formula	space group	theory	remark	result
intermetallic Pt2PdAl	P4/mbm, tetragonal	EAM (force field)	doubtful	elastic constant C44 75.69 GPa; Poisson's ratio (Hill average) 0.382; longitudinal speed of sound in a polycrystal 4.597 km/s; transverse speed of sound in a polycrystal 2.008 km/s; elastic Debye temperature 274.1 K
MoAg8	I4/mmm	SevenNet-l3i5 (machine-learned potential)	without LO-TO splitting	top optical phonon 140 cm-1